Simulation summary

formula & space group & case & functional & result & observed \\
\hline
TaNbRu$_{3}$Co$_{3}$ & P4mm & - & revTPSS & computed band gap 0.00 eV & - \\
(100) silica surface & Pna2$_{1}$ & 5.1 Å thick & DFT (PBEsol) & electron affinity 2.85 eV & SiO2 (amorphous): electron affinity = 0.9 eV (300 K, approximate) \\